Computed values

1. WRhCu4 (F-43m): LDA E_form 0.12 eV/atom
2. Y2RuSi (Amm2): r²SCAN (remark: without LO-TO splitting) top zone-centre optical mode 338 cm^-1
3. ZnSrCs2I2Br4 (No. 139): M06-SX volume 38.4 A^3/atom
4. Al2CuTa3 (No. 6): PBEsol E_form -0.02 eV/atom
5. ZnMgTe2 (No. 122), biaxial ε_∥ = +1%, (110) plane: HSEsol+SOC lowest optical phonon frequency at Γ (imaginary shown as negative) 56.33 cm^-1
6. ZnCd5SSe5 (No. 146), biaxial ε_∥ = -0.5%, (0001) plane: HSE06 (remark: without LO-TO splitting) top zone-centre optical mode 270 cm^-1
7. PtMgSrGe2 (No. 119): PBEsol elastic modulus C33 152.2 GPa, elastic modulus C44 53.37 GPa, Drude plasma energy ħω_p averaged over directions 4.210 eV, intraband plasma frequency ω_p (E ∥ ab) 4.397 eV, c-axis Drude plasma frequency 3.806 eV, ρ × λ (directional average) 19.10 10⁻¹⁶ Ω m²
8. Pd2ScZn2 (No. 12), keeping the Mg2ScPd2 lattice: HSE06 calculated VBM–CBM gap 0.00 eV
9. SnAg2Te3 (No. 36): PBEsol (remark: doubtful: differences from other cells or methods may come from unequal k-meshes, smearings or other settings) average lattice thermal conductivity at room temperature 1.054 W m⁻¹ K⁻¹, orientation-averaged phonon thermal conductivity at room temperature for isotopically pure material 1.057 W m⁻¹ K⁻¹
10. lead tetroxide (No. 55), uniaxially strained by +3% along [010]: r2SCAN+rVV10 E_strain 4.420 meV per atom, uniaxial tensile stress (negative in compression) 2.761 GPa
11. Mo3NbTi (No. 160): MACE-MPA-0 (machine-learned potential) volume 16.3 A^3/atom
12. AuKCsP (No. 11): PBEsol bulk elastic modulus 22 GPa
13. AlAu2NaF6 (No. 148): PBEsol E_form -1.98 eV/atom
14. NiCu2SiO4 (No. 10), uniaxial strain ∥ [001]: +1.6%, transverse dimensions constant: PBEsol net spin moment 0.25 Bohr magnetons per atom
15. WNb5 (C2/m), on the lattice of WMo5: r²SCAN lowest optical phonon frequency at Γ (imaginary shown as negative) 151.4 cm^-1
16. Pb4Se2STe (No. 8), uniaxially strained by +2% along [001]: GFN1-xTB (tight binding) E_strain 1.805 meV per atom, uniaxial tensile stress (negative in compression) 0.664 GPa